DFT-r2SCAN gives intermetallic InNiSn [P4/nmm] a calculated E_gap of 0.00 eV.
GW (G₀W₀@HSE06) gives SO3 [P21/c] (+1% biaxial strain in the (010) plane) a calculated E_gap of 9.71 eV.